formula; system; theory; minimum Hf-W distance between adsorbate Hf and surface W [Å]; minimum O-W distance between adsorbate O and surface W [Å]; largest change in Hf-O bond length on adsorption [Å]; largest change in C-O bond length on adsorption [Å]
Hf(OEt)4 adsorbed on bare W(110); coverage 0.67 per nm², intact; r²SCAN+rVV10; 2.78; 2.08; 0.218; 0.037